DFT-HSE06 gives a (11-20)-oriented surface of NiAg2Cu4 in R3m, No. 160 (6.6 Å film) a net spin moment of 0.13 Bohr magnetons per atom.
DFT-PBEsol gives a (010)-oriented surface of HfIn2 in Cmmm, No. 65 (20.2 Å film) a density of states within about 0.2 eV of the Fermi energy of 0.389 states/eV per atom.
r2SCAN+rVV10 predicts that a (100)-oriented surface of Mg8Pd2Sn3 in Cmmm, No. 65 (8.7 Å film) has a work function Φ of 4.03 eV.
PET-MAD-S 1.6 (machine-learned potential) gives FrRb4H5 in Immm a lowest Γ-point phonon frequency excluding acoustic modes (imaginary reported as negative) of 33.23 cm^-1.
OFR2 gives Mo2IrPt5 in Amm2, No. 38 a volume of 15.0 A^3/atom.
PBEsol+D3(BJ) gives a (100)-oriented surface of K2NaI3 in Immm, No. 71 (4.8 Å film) an electron affinity of 2.03 eV.
r2SCAN-L predicts that a neutral Hf vacancy in HfTi6Sn4 in R-3m (44-atom cell) has a density of states within about 0.4 eV of the Fermi energy of 1.100 states/eV per atom.
DFT-HSE06 predicts that the (110) surface of Hf3Mn2Pd in P4/mmm (4.5 Å film) (remark: doubtful: it includes the strain energy of another functional's geometry) has a surface formation energy of 1.23 J m⁻².
DFT-HSE06 predicts that the (010) surface of Sc2Mn2Ga2C in C2/m (6.6 Å film) (remark: doubtful: it includes the strain energy of another functional's geometry) has a surface formation energy of 0.37 J m⁻².
MACE-MPA-0 (machine-learned potential) gives Sn substituting for V in TiVMo2N4 in P3m1 (1 in 4) an energy of substitution of 4.81 eV.
DFT-r2SCAN gives a (11-20)-oriented surface of HfTi3As2P2 in P3m1, No. 156 (3.6 Å film) a density of states within about 0.2 eV of the Fermi energy of 0.552 states/eV per atom.
MACE-MPA-0+D3(BJ) (machine-learned potential) gives arsenic-site tellurium (TeAs) (site 1 of 2) in ordered AlAs0.6Sb0.4 in Cm, No. 8 (1 in 15) an energy of substitution of 0.34 eV.
PBEsol+DMFT predicts that Cr2Mn3Al in P4/mmm, No. 123 has a computed bandgap of 0.00 eV.
DFT (LDA) predicts that a neutral molybdenum-on-tungsten antisite (MoW) (site 1 of 2) in NbW2MoTe8 in P3m1, No. 156 (36-atom cell) has a density of states within about 0.4 eV of the Fermi energy of 0.291 states/eV per atom.
DFT (LDA) predicts that Ge2TeSeS5 in Cm, No. 8 (remark: doubtful: it includes the strain energy of another functional's geometry) has a mixing enthalpy with respect to C2/m Ge2TeSe6 and C2/m Ge2TeS6 of 11.63 meV per atom.
B3PW91 gives tantalum-site iridium (IrTa) in Ta2O5 (tantalum pentoxide) in Cmmm, No. 65 (1 in 8) (remark: doubtful: differences from other cells or methods may come from unequal k-meshes, smearings or other settings) a highest spin magnetic moment among all atomic sites of 1.059 μ_B.